Calculations on MnC6N2H4Br2 (space group P2_1, #4) with r2SCAN+rVV10 shifted to the HSE06 gap yield a principal refractive index at 589 nm (axis close to the bc-plane normal) of 1.71, a principal index of refraction at λ = 589 nm with vibration direction 6° from c of 1.93 and a nb(589 nm) of 2.02.
With DFT (r2SCAN), we obtain for the Ti-V-Ga compound TiV2Ga2 (space group P4/mbm, #127) a net magnetic moment μ of 0.00 μB/atom.
Calculations on NaTl2CeBr6 (space group P21/c) with r2SCAN+U yield a shortest Ce–Br distance of 2.91 Å, a shortest Na–Br distance of 2.94 Å and a shortest Tl–Br distance of 3.30 Å.
Calculations on the barium bismuth phosphide Ba6BiP3 (space group P2_1/m, #11) with r2SCAN+rVV10 yield a formation energy per atom of -1.22 eV/atom.
Calculations on ordered Hg0.5Cd0.5Br (space group R-3m, #166) with r2SCAN+rVV10 yield a formation energy per atom of -0.71 eV/atom.
With DFT (r2SCAN), we obtain for the iridium zinc silicide Ir2ZnSi (space group P4/mmm, #123) a plasma energy ħω_p of 6.15 eV, an RMS Fermi velocity of 7.58 ×10⁵ m/s, a resistivity–mean free path product (ρλ) of 11.6 ×10⁻¹⁶ Ω m², a lowest Drude plasma frequency of 5.94 eV, a maximum plasma frequency of 6.55 eV and a ρ0λ along the best axis of 8.29 ×10⁻¹⁶ Ω m².
With DFT (r2SCAN), we obtain for the rubidium calcium plutonium oxide Rb4CaPu3O8 (space group R-3m, #166) a theoretical bandgap of 0.00 eV.
With DFT (r2SCAN), we obtain for IrPd2Sb6 (space group P-31m) a real part of the dielectric constant at a wavelength of 633 nm of 5.1 and an imaginary part of the dielectric constant at a wavelength of 633 nm of 34.